transition structure for Mo(GeH3O)(OH)Cl2 formation by gas-phase addition of GeH4 to MoO2Cl2, singlet pathway | ωB97X-D3(BJ) | H-Ge distance (breaking bond) 1.91 Å | H-Ge Mayer bond order (breaking bond) 0.36 | H-O distance (forming bond) 1.14 Å | H-O Mayer bond order (forming bond) 0.58 | Ge-O distance (forming bond) 2.19 Å | Ge-O Mayer bond order (forming bond) 0.43